Calculated properties

PBEsol gives a Co substitutional on Au (Co<sub>Au</sub>) in MnFeAuAl (F-43m) (1 in 8) a lattice constant a of 5.944 Å, a mean distance from the doped site to its 8 nearest neighbours of 2.447 Å and a change in volume per atom of -2.411 %.

PBEsol gives a neutral Ta vacancy in KTaO3 (P4/mmm) (under -1% of biaxial strain in the (001) plane, 30-atom cell) a net spin moment of the cell of 5 μB and a largest spin moment on one atom of 0.614 μB.

r2SCAN+D3(BJ) predicts that a neutral Ar interstitial in Mo₂TiWS₈ (#187) (36-site supercell) has a density of states within about 0.4 eV of the Fermi level of 0.157 states/eV per atom.

PET-OMat-S (machine-learned potential) gives Cd<sub>5</sub>SSe<sub>4</sub> (Imm2) (remark: without LO-TO splitting) a highest zone-center phonon of 253 cm⁻¹.

PET-OMat-S (machine-learned potential) predicts that SnGe<sub>4</sub>STe<sub>4</sub> (Cm) has a volume of 28.1 Å³ per atom.

PET-OMat-S (machine-learned potential) gives a neutral Ga interstitial in Ga2AlP2As (P3m1) (24-atom cell, from the pure elements) a formation energy of 2.93 eV.

PBEsol gives the (010) surface of La2FeO2S2 (C2/m) (7.8 Å film) an ionization energy of 2.84 eV.

PBE+rVV10L gives the (10-10) facet of AlN (13.6 Å film) an ionization energy of 5.70 eV. Measurements on AlN (P63mc) find an ionisation energy of 9.5 eV (air-exposed epitaxial film, unchanged after sputter and anneal, synchrotron ARUPS).

PBE0@PBE predicts that P<sub>2</sub>S<sub>3</sub> (P-1) has a computed band gap of 3.28 eV.

PBE predicts that a Pb substitutional on Ti (Pb<sub>Ti</sub>) in a sheet of Ti<sub>2</sub>Cl<sub>3</sub>Br<sub>3</sub> (1 in 8) (remark: doubtful) has a work function of 5.28 eV.

r2SCAN gives a neutral P vacancy (site 6 of 6) in TaNbP2 (Cm) (36-atom cell) a density of states within about 0.4 eV of the Fermi level of 0.274 states/eV per atom.

PBEsol predicts that the (110) surface of CsKS (F-43m) (10.9 Å film) has a computed smallest direct gap of 1.883 eV.

SevenNet-l3i5+D3(BJ) (machine-learned potential) predicts that a neutral Hf-on-Pb antisite in Pb2HfTiO6 (Amm2) (30-atom cell, from the pure elements) has a formation energy of -2.34 eV.

PBE gives a neutral As-on-P antisite (As<sub>P</sub>) in CuPt-ordered Ga<sub>2</sub>PAs (R3m) (28-atom cell, from the pure elements) a formation energy of 0.08 eV.

PBE gives As substituting for Si in Ta2Si (Ibam) (under -1% of biaxial strain in the (100) plane, 1 in 8) a density of states within about 0.4 eV of the Fermi level of 0.578 states/eV per atom.

LDA predicts that B substituting for N in HfMoN2 (P-6m2) (1 in 18) has a density of states within about 0.4 eV of the Fermi level of 0.259 states/eV per atom.

rev-vdW-DF2 predicts that ZrSSe (P-3m1) has a lattice constant a of 3.714 Å, a lattice constant c of 11.97 Å, a density of 4.697 g/cm³, a mean distance to the nearest neighbour of 2.607 Å and a mean spacing of the layers of 5.986 Å.

PBEsol predicts that CoCu (P-3m1) (remark: without LO-TO splitting) has a highest zone-center phonon of 312 cm⁻¹.

MACE-MPA-0+D3(BJ) (machine-learned potential) predicts that Lu4SO5 (C2) has a shear modulus (Hill average) of 48.68 GPa, a Young's modulus (Hill average) of 129.1 GPa, a highest zone-centre vibration of the computed cell of 576.7 cm⁻¹, an energy of mixing from Lu2S3 and Lu2O3 in the R-3c structure of 96.68 meV/atom, a Poisson's ratio (Hill average) of 0.326 and a longitudinal speed of sound in a polycrystal of 4.541 km/s.

r2SCAN+rVV10 gives Zn substituting for Ga (site 2 of 2) in YGa2N3 (P3m1) (1 in 8) a computed widest gap near the Fermi level of 1.410 eV and a computed gap between filled and empty levels of 0.000 eV.

PBE predicts that the (0001) facet of hcp Cd (13.2 Å film) (remark: doubtful: the k-mesh, or the interpolation on it, may be too coarse) has a work function of 3.79 eV. When Cd (P63/mmc) is measured, the work function is 4.22 eV (relatively uncertain, contact potential difference).

PBEsol gives the (0 0 1) facet of bcc Fe (12.7 Å film) a density of states within about 0.2 eV of the Fermi level of 1.178 states/eV per atom, a spin polarisation near the Fermi level of -1.70 % and a largest spin moment on one atom of 2.836 μB.

rev-vdW-DF2 predicts that a sheet of Mo2S3Se (C2/m) (1 layer) (remark: doubtful: it includes the strain energy of another functional's geometry) has a formation energy of -0.88 eV per atom.

PBEsol predicts that the (110) surface of MgCdTe2 (I-42d) (6.9 Å film) has an electron affinity of 3.60 eV.